r2SCAN molecular dynamics predicts that the recoil ejection of SiF from the surface of Si(111), with one Cl on each top Si atom, then modified (Cl replaced by F: 0.9 per nm²) (kick along the outward normal to the group SiF as a whole, which has 3 Si-Si bonds to the surface and whose Si lies 2.07 Å below the highest atom, 1.15 nm² cell at 0 K, one trajectory after a recoil of 7.732 eV) has a maximum atomic displacement in the slab as the SiF clears the surface of 0.26 Å. r2SCAN molecular dynamics predicts that the recoil ejection of AlF from the surface of fluorinated α-Al2O3(1-102) (terminal F 8.2 nm⁻², bridging F 8.2 nm⁻²) (E_recoil = 15.79 eV applied to AlF as a whole, directed along the outward surface normal, 3 Al-O and 2 Al-F surface bonds, Al 1.57 Å below the topmost atom, 1.22 nm² cell, 0 K, single trajectory) has a maximum atomic displacement in the slab as the AlF clears the surface of 0.74 Å. r2SCAN molecular dynamics predicts that the recoil ejection of TiH from the surface of bare TiN(100) + 5.6 H/nm² (E_recoil = 8.847 eV applied to TiH as a whole, directed along the outward surface normal, 4 Ti-N and 1 Ti-H surface bonds, Ti 2.19 Å below the topmost atom, 0.71 nm² cell, 0 K, single trajectory) has a maximum atomic displacement in the slab as the TiH clears the surface of 0.38 Å. r2SCAN molecular dynamics gives the recoil ejection of WF from the surface of F-modified W(110) (1.2 F nm⁻² added to the bare surface) (outward-normal kick to the whole WF group incl. shared ligands, 10 W-W and 1 F-W bonds to the surface, W 1.62 Å below the highest atom, 0.85 nm² cell, 0 K, single trajectory at 11.43 eV recoil) a maximum atomic displacement in the slab as the WF clears the surface of 0.20 Å. r2SCAN molecular dynamics predicts that the recoil ejection of MgF from the surface of initially bare MgO(100), then modified (O replaced by 2 F: 5.7 per nm²) (kick along the outward normal to the group MgF as a whole with ligands that it shared with its neighbours, which has 1 Mg-O, 3 Mg-F and 2 F-Mg bonds to the surface and whose Mg lies 0.16 Å below the highest atom, 1.41 nm² cell at 0 K, one trajectory after a recoil of 16.85 eV) has a maximum atomic displacement in the slab as the MgF clears the surface of 3.16 Å. r2SCAN molecular dynamics predicts that the recoil ejection of HfCl4 from the surface of amorphous HfO2 slab, bare before O was replaced by 2 Cl at 2.5 per nm² (single trajectory, E_recoil = 12.88 eV, HfCl4 with its bridging ligands kicked collectively along the outward normal, 2 Hf–O + 4 Cl–Hf bonds to the surface, Hf depth 2.38 Å below the top atom, cell area 1.19 nm², 0 K) (remark: may be off, as the trajectory didn't conserve energy well; a learned potential made the glass) has a maximum atomic displacement in the slab as the HfCl4 clears the surface of 2.53 Å.